Calculated properties

4H-CSi, silicon-on-carbon antisite defect complexed with titanium incorporated on the silicon sublattice (Si_C–Ti_Si), 4H polytype, charge -1, spin 1/2, on the quasi-cubic site of C and the quasi-cubic site of Si, about Cs symmetry, nucleus: C with 4 Si at 1.87 to 1.89 Å, 3.99 Å from the atom with the most spin, mean of 2 alike; HSE06; ¹³C hyperfine A-tensor eigenvalue closest to zero 19.4 MHz; principal ¹³C hyperfine coupling constant of intermediate magnitude 19.7 MHz; largest-magnitude principal value of the ¹³C hyperfine tensor 22.7 MHz; core polarisation term of the ¹³C isotropic HFCC -0.51 MHz